Calculated properties

α-AlF3(01-12) with one added AlF3 unit, ligand transfer F* + BCl3 → Cl* + BFCl2, which hands Cl to the added Al atom (originally bonded to 5 F; already with 2 Cl in place of as many F), 1.92 nm² cell | ωB97M-V//r2SCAN+rVV10 (remark: r2SCAN+rVV10 missed its lab check on barriers; a higher saddle may lie on the way; the barrier may be largely the molecule's release from another site) | activation barrier (from the adsorbed state): 1.55 eV | transition-state energy (relative to the separated reactants): 0.44 eV | overall barrier (largest rise from any state to a later one, desorption included): 1.55 eV
wz-AlN with a cation-site Y concentration of 8.33%, (0001) thin film under -1% biaxial strain, one quasirandom Al44Y4N48 supercell, monodomain state | DFT (LDA) (remark: the same calculation in r2SCAN+rVV10 missed its lab check) | piezoelectric constant d33,f of a clamped film (along its normal): 4.90 pm/V
fluorosilicate glass (SiOF) with 7 atomic percent fluorine (model composition Si36F8O68), one triplet O2 molecule | r2SCAN+rVV10 (remark: not checked against measurements; the glass is a bond-switching model; the search can miss sites where the gas takes an electron or reacts; in some cells the top is approximate, as no saddle converged) | barrier to permeation (highest point of the easiest path through the glass, relative to the free gas, median over 5 cells): 0.28 eV | barrier to permeation with zero-point energy (highest point of the easiest path through the glass, relative to the free gas, median over 5 cells): 0.32 eV | barrier to diffusion (highest point of the easiest path through the glass, relative to the lowest site, median over 5 cells): 0.59 eV | barrier to diffusion with zero-point energy (highest point of the easiest path through the glass, relative to the lowest site, median over 5 cells): 0.61 eV
atomic F adsorbed on W(110), with half a layer of O in threefold hollows (2×1), areal density of adsorbates: 0.88 nm⁻² | r2SCAN+rVV10 | shortest bond from adsorbate F to surface W: 2.08 Å
the gas-phase reaction SiCl3(CH2CH2CH3) + Si(CH3)(OSiH3)3 → SiCl2(CH3)(CH2CH2CH3) + SiCl(OSiH3)3, second reactant: a molecular model of a methyl; surface modeled: a low-k organosilicate | PW6B95-D3(BJ)//ωB97X-D3(BJ) (remark: not checked against measurements) | reaction enthalpy at 298 K: -2.7 kJ/mol
subsurface interstitial F under the Mo(110) surface, the most weakly bound atom of an adsorbed layer of 5.3 F atoms/nm² (3 per cell), with the others left on the surface, most stable site 2.15 to 4.3 Å deep | RPBE on rescaled rev-vdW-DF2 geometries (remark: the same calculation in rev-vdW-DF2 missed its lab check on pure metals) | energy relative to F on the surface: 5.27 eV
alpha-quartz GeO2, germanium-site vacancy (VGe), defect charge of 0 | DFT-r2SCAN | Bader charge of O (one atom 1.1 Å from the defect's centre): -1.19 e | Bader charge of O (one atom 1.5 Å from the defect's centre): -0.05 e | Bader charge of O (mean over 2 atoms 1.9 Å from the defect's centre): -0.60 e | Bader charge of Ge (one atom 2.2 Å from the defect's centre): 2.48 e | Bader charge of Ge (one atom 2.5 Å from the defect's centre): 2.51 e | Bader charge of O (mean over 2 atoms 3.3 Å from the defect's centre, the lower in value of 2 sorts there): -1.27 e
gas-phase reaction GaHMe2 → GaHMe + Me | a collision-limit estimate on ωB97M(2)//PBE0-D3(BJ) (remark: not checked against measurements) | log10 of an upper bound on the high-pressure rate constant in s⁻¹ (200 °C): -17.3 | log10 of an upper bound on the high-pressure rate constant in s⁻¹ (300 °C): -11.1 | log10 of an upper bound on the high-pressure rate constant in s⁻¹ (400 °C): -6.7